Task: estimate the rev-vdW-DF2//r²SCAN+rVV10 result for the reaction NH3(g) → N(surface) + 3/2 H2(g) on copper (111) surface, bare before adsorption, with 13.7 × 10¹⁴ N atoms/cm² adsorbed (periodic surface cell, 0.66 nm² in area) (remark: r2SCAN+rVV10 missed its lab check; a rebuilt layer, which a real surface needn't reach).
Answer: average reaction energy from zero to this coverage 1.94 eV

Task: estimate the RPBE//r²SCAN+rVV10 result for the reaction HCl(g) → HCl(surface, split or whole) on HCl/InP(110) (4.1 molecules nm⁻² adsorbed on the clean surface) (periodic surface cell, 1.47 nm² in area) (remark: r2SCAN+rVV10 missed its lab check on metals).
Answer: average reaction energy from zero to this coverage -1.12 eV and interval-averaged reaction energy (coverage from 2.0/nm² to the current coverage) -1.14 eV

Q: What does RPBE//r²SCAN+rVV10 give for the reaction 1/2 O2(g) → O(surface) on ruthenium (10-10) surface, bare before adsorption, with 8.7 × 10¹⁴ O atoms/cm² adsorbed (periodic surface cell, 0.92 nm² in area) (remark: r2SCAN+rVV10 missed its lab check; r2SCAN+rVV10's magnetism here may be an artefact)?
A: The average reaction energy from zero to this coverage is -2.26 eV and the interval-averaged reaction energy (coverage from 6.5/nm² to the current coverage) is -2.13 eV.

Task: estimate the r²SCAN+rVV10 result for the reaction H2O(g) → O(surface) + H2(g) on initially bare RuAl(110), after adsorbing 1.0 O per nm² (1.00 nm² cell) (remark: this method missed its lab check; r2SCAN+rVV10's magnetism here may be an artefact).
Answer: average reaction energy from zero to this coverage -0.79 eV

Q: What does HSE06//r²SCAN+rVV10 give for the reaction OH(surface) + 1/2 Cl2(g) → Cl(surface) + 1/2 O2(g) + 1/2 H2(g) on hydroxylated anatase TiO2(001), with 4.7 terminal OH per nm², after replacing 1.6 OH per nm² by Cl (periodic surface cell, 1.28 nm² in area) (remark: not checked against measurements)?
A: The average reaction energy from zero to this coverage is 1.59 eV.

Task: estimate the r²SCAN+rVV10 result for the reaction HCl(g) → HCl(surface, split or whole) on hydroxylated (001)-oriented monoclinic HfO2 with 7.6 bridging OH nm⁻², plus 1.9 adsorbed HCl nm⁻² (periodic surface cell, 1.05 nm² in area) (remark: not checked against measurements).
Answer: average reaction energy from zero to this coverage -1.74 eV and interval-averaged reaction energy (coverage from 0.9/nm² to the current coverage) -1.80 eV

Task: estimate the RPBE//r²SCAN+rVV10 result for the reaction 1/2 Cl2(g) → Cl(surface) on platinum (110) surface, bare before adsorption, with 6.9 × 10¹⁴ Cl atoms/cm² adsorbed (periodic surface cell, 0.87 nm² in area) (remark: r2SCAN+rVV10 missed its lab check; its electronic state is in doubt; r2SCAN+rVV10's magnetism here may be an artefact).
Answer: average reaction energy from zero to this coverage -1.31 eV and interval-averaged reaction energy (coverage from 4.6/nm² to the current coverage) -0.80 eV

Task: estimate the HSE06//r²SCAN+rVV10 result for the reaction N(surface) + 3/2 F2(g) → 3 F(surface) + 1/2 N2(g) on reconstructed clean β-Si3N4(0001) surface after replacement of 2.7 N atoms per nm² with 3 F each (periodic surface cell, 1.50 nm² in area) (remark: not checked against measurements; a rebuilt layer, which a real surface needn't reach; its edge-sharing tetrahedra may be unusually reactive; this coverage is unstable against its neighbours, or a lower structure was missed).
Answer: average reaction energy from zero to this coverage -14.87 eV

Q: What does RPBE//r²SCAN+rVV10 give for the reaction 1/2 H2(g) → H(surface) on Si(111)-H surface with 6.9 nm⁻² of additional adsorbed H on top of one H per top Si atom (periodic surface cell, 1.15 nm² in area) (remark: r2SCAN+rVV10 missed its lab check on metals; a rebuilt layer, which a real surface needn't reach)?
A: The average reaction energy from zero to this coverage is 0.21 eV and the interval-averaged reaction energy (coverage from 5.2/nm² to the current coverage) is 0.35 eV.

Task: estimate the (RPA+rSE)@PBEsol//r²SCAN+rVV10 result for the reaction HCl(g) → HCl(surface, split or whole) on Si0.5Ge0.5(100)-(2×1), with one H on each dimer atom, after adsorbing 0.8 HCl per nm² (1.23 nm² cell) (remark: r2SCAN+rVV10 missed its lab check on metals; a rebuilt layer, which a real surface needn't reach; one random arrangement of the alloy).
Answer: average reaction energy from zero to this coverage -1.02 eV

Task: estimate the r²SCAN+rVV10 result for the reaction NH3(g) → N(surface) + 3/2 H2(g) on initially bare Al(110), after adsorbing 6.7 N per nm² (0.90 nm² cell) (remark: this method missed its lab check; a rebuilt layer, which a real surface needn't reach).
Answer: average reaction energy from zero to this coverage -0.93 eV

Q: What does HSE06//r²SCAN+rVV10 give for the reaction O(surface) + 2 HCl(g) → 2 Cl(surface) + H2O(g) on initially clean w-ZnO(10-10) after exchanging 3.0 O per nm² for 2 Cl each (periodic surface cell, 1.34 nm² in area) (remark: not checked against measurements; a rebuilt layer, which a real surface needn't reach)?
A: The average reaction energy from zero to this coverage is -2.37 eV and the interval-averaged reaction energy (coverage from 1.5/nm² to the current coverage) is -2.49 eV.

Q: What does rev-vdW-DF2//r²SCAN+rVV10 give for the reaction 1/2 F2(g) → F(surface) on F-covered AlN(10-10) at a coverage of 13.0 F atoms/nm², starting from the clean surface (periodic surface cell, 0.93 nm² in area) (remark: not checked against measurements; a rebuilt layer, which a real surface needn't reach; not fully relaxed)?
A: The average reaction energy from zero to this coverage is -3.87 eV and the interval-averaged reaction energy (coverage from 8.6/nm² to the current coverage) is -3.38 eV.

Q: What does r²SCAN+rVV10 give for the reaction 1/2 Cl2(g) → Cl(surface) on initially bare Mo(110), after adsorbing 4.8 Cl per nm² (0.84 nm² cell) (remark: this method missed its lab check)?
A: The average reaction energy from zero to this coverage is -3.27 eV and the interval-averaged reaction energy (coverage from 3.6/nm² to the current coverage) is -3.22 eV.

Q: What does r²SCAN+rVV10 give for the reaction O(surface) + 2 HBr(g) → 2 Br(surface) + H2O(g) on initially bare monoclinic ZrO2(-111), after replacing 1.5 O per nm² by 2 Br each (1.33 nm² cell) (remark: not checked against measurements)?
A: The average reaction energy from zero to this coverage is -2.41 eV and the interval-averaged reaction energy (coverage from 0.8/nm² to the current coverage) is -2.28 eV.

Q: What does r²SCAN+rVV10 give for the reaction 1/2 Cl2(g) → Cl(surface) on initially bare Ir(111), after adsorbing 5.2 Cl per nm² (0.76 nm² cell) (remark: this method missed its lab check)?
A: The average reaction energy from zero to this coverage is -1.96 eV and the interval-averaged reaction energy (coverage from 3.9/nm² to the current coverage) is -1.85 eV.

Task: estimate the RPBE//r²SCAN+rVV10 result for the reaction 1/2 H2(g) → H(surface) on 4H-SiC(0001), with one H on each top Si atom, after adsorbing 6.1 H per nm² (periodic surface cell, 0.98 nm² in area) (remark: r2SCAN+rVV10 missed its lab check on metals; a rebuilt layer, which a real surface needn't reach; on the hexagonally stacked one of this polytype's two terraces).
Answer: average reaction energy from zero to this coverage 0.26 eV and interval-averaged reaction energy (coverage from 4.1/nm² to the current coverage) 0.00 eV

Task: estimate the r²SCAN+rVV10 result for the reaction Cl(g) → Cl(surface) on initially clean Ge(100)-p(2×2) with buckled dimers after adsorption of 4.7 Cl atoms per nm² (periodic surface cell, 1.28 nm² in area) (remark: this method missed its lab check on metals).
Answer: average reaction energy from zero to this coverage -3.56 eV

Task: estimate the (RPA+rSE)@PBEsol//r²SCAN+rVV10 result for the reaction HF(g) → HF(surface, split or whole) on restructured a-SiO2 with F after adsorption of 4.1 HF molecules per nm² (periodic surface cell, 1.45 nm² in area) (remark: not checked against measurements; a rebuilt layer, which a real surface needn't reach; one patch of a glass that a learned potential made).
Answer: average reaction energy from zero to this coverage -0.71 eV

Task: estimate the rev-vdW-DF2//r²SCAN+rVV10 result for the reaction HF(g) → HF(surface, split or whole) on HF/MgO(100) (8.5 molecules nm⁻² adsorbed on the clean surface) (periodic surface cell, 1.41 nm² in area) (remark: not checked against measurements; a rebuilt layer, which a real surface needn't reach).
Answer: average reaction energy from zero to this coverage -1.67 eV and interval-averaged reaction energy (coverage from 5.7/nm² to the current coverage) -1.52 eV

Task: estimate the rev-vdW-DF2//r²SCAN+rVV10 result for the reaction HCl(g) → HCl(surface, split or whole) on initially bare rutile SnO2(110), after adsorbing 7.0 HCl per nm² (1.29 nm² cell) (remark: not checked against measurements; a rebuilt layer, which a real surface needn't reach; sensitive to the slab's thickness).
Answer: average reaction energy from zero to this coverage -1.36 eV and interval-averaged reaction energy (coverage from 4.7/nm² to the current coverage) -0.43 eV

Task: estimate the r²SCAN+rVV10 result for the reaction O(surface) + Cl2(g) → 2 Cl(surface) + 1/2 O2(g) on chlorine-modified In2O3(111) (bixbyite, bare starting surface, 3.4 substitutions/nm², each replacing one O with 2 Cl) (periodic surface cell, 1.78 nm² in area) (remark: not checked against measurements; a rebuilt layer, which a real surface needn't reach).
Answer: average reaction energy from zero to this coverage -1.83 eV

Task: estimate the HSE06//r²SCAN+rVV10 result for the reaction HF(g) → HF(surface, split or whole) on rearranged form of amorphous Al2O3 with F, after adsorbing 1.8 HF per nm² (1.11 nm² cell) (remark: not checked against measurements; a rebuilt layer, which a real surface needn't reach; one patch of a glass that a learned potential made).
Answer: average reaction energy from zero to this coverage -1.35 eV and interval-averaged reaction energy (coverage from 0.9/nm² to the current coverage) -1.14 eV

Q: What does r²SCAN+rVV10 give for the reaction OH(surface) + 1/2 F2(g) → F(surface) + 1/2 O2(g) + 1/2 H2(g) on hydroxylated β-Ga2O3(010), with 5.8 terminal OH and 5.8 bridging OH per nm², after replacing 2.9 OH per nm² by F (1.37 nm² cell) (remark: not checked against measurements)?
A: The average reaction energy from zero to this coverage is -0.74 eV.